HSE06 hybrid DFT run on Na2CdO2 (space group Cc, monoclinic) finished: net moment = 0.00 μB/atom
r²SCAN+rVV10 run on LaNi2SbO6 (space group C2/m, monoclinic) finished: net moment = 0.00 μB/atom
r2SCAN meta-GGA run on barium carbonate (space group P41212, tetragonal) finished: net moment = 0.00 μB/atom
r2SCAN meta-GGA run on KSiBO4 (space group Cm) finished: net moment = 0.00 μB/atom
r²SCAN+rVV10 run on Zr2NBr2 (space group P-3m1) finished: net moment = 0.00 μB/atom
r²SCAN+rVV10 run on Nb2CBi2 (space group R-3m) finished: net moment = 0.00 μB/atom
r2SCAN meta-GGA run on Sr2Eu2Bi2O (space group I4/mmm, tetragonal) finished: net moment = 2.00 μB/atom
r2SCAN meta-GGA run on HfPtAl (space group P63mc) finished: net moment = 0.00 μB/atom
r2SCAN meta-GGA run on BaPdGaGe2 (space group I4mm, tetragonal) finished: net moment = 0.00 μB/atom
r²SCAN+rVV10 run on La6O5I6 (space group Pmm2) finished: net moment = 0.00 μB/atom
DFT (PBE) run on rhombohedral nickel trifluoride (space group R-3c, rhombohedral) finished: net moment = 0.25 μB/atom
r2SCAN meta-GGA run on KSb(AsO4)2 (space group C2/m, monoclinic) finished: net moment = 0.00 μB/atom